DFT results

crystal & symmetry & theory & result & measured \\
\hline
TlWOCl4 & C2/m & r2SCAN+U+rVV10 & largest atom-resolved magnetic moment 0.41 μB; J$_{s}$ 0.00 T; energetic preference for ferromagnetism over the lowest-lying alternative ordering -2 meV per magnetic atom & - \\
Sm2SCl4 & C2/c & GGA-PBE & D$_{calc}$ 4.53 g cm⁻³; energy relative to the most stable decomposition products 14 meV atom⁻¹ & - \\
Y$_{2}$Mg$_{6}$S$_{9}$ & P$\bar{3}$1m & HSE & volume 19.8 Å^3/atom & - \\
TlAlAs$_{2}$O$_{6}$ & P$\bar{3}$ & r2SCAN+rVV10 & enthalpy of formation -1.81 eV atom⁻¹ & - \\
Ba$_{2}$HfSnO$_{6}$ & Fm$\bar{3}$m & DD-RSH-CAM with spin-orbit coupling & calculated bandgap 7.49 eV & - \\
TaGe2 & P6222 & r²SCAN & calculated bandgap 0.00 eV & band gap = 0 eV (C40, a metal, no gap) \\
Pb$_{2}$ZrVO$_{6}$ & I4mm & r2SCAN+U & compression modulus 75 GPa & - \\
NaBaFe$_{2}$O$_{6}$ & Fm$\bar{3}$m & r²SCAN & net magnetic moment μ 0.78 μB per atom & - \\